compound & symmetry & theory & net magnetization [Bohr magnetons per atom] \\
\hline
Cu7Zn2Al & Cmmm, no. 65 & r2SCAN & 0.00 \\
LiCu2O3 & C2/m, no. 12 & r2SCAN & 0.00 \\